Simulation summary

Task: estimate the DFT (r2SCAN) result for Sr2Au4SnSi3 in P-4m2.
Answer: strontium 4d density of states at the Fermi energy per eV per strontium atom 0.30, gold 5d density of states at the Fermi energy per eV per gold atom 0.11, tin 5s density of states at the Fermi energy per eV per tin atom 0.089, tin 5p density of states at the Fermi energy per eV per tin atom 0.34 and silicon 3p density of states at the Fermi energy per eV per silicon atom 0.45

Task: estimate the DFT (r2SCAN) result for Ba2Au6GaSi2 in R-3m, no. 166.
Answer: barium 5d density of states at the Fermi energy per eV per barium atom 0.48, gold 5d density of states at the Fermi energy per eV per gold atom 0.073, gallium 4s density of states at the Fermi energy per eV per gallium atom 0.076, gallium 4p density of states at the Fermi energy per eV per gallium atom 0.51 and silicon 3p density of states at the Fermi energy per eV per silicon atom 0.33